Calculated properties

According to DFT (PBE), a (001)-oriented surface of beta-stannous fluoride (space group P212121, orthorhombic) (film thickness 8.2 Å) (remark: doubtful: it includes the strain energy of another functional's geometry) has an E_surf of 0.19 J m-2. At the PET-OMAD-S (machine-learned potential) level, a (110)-oriented surface of CsCl-type cesium iodide (space group Pm-3m, cubic) (film thickness 19.1 Å) shows an E_surf of 0.11 J m-2.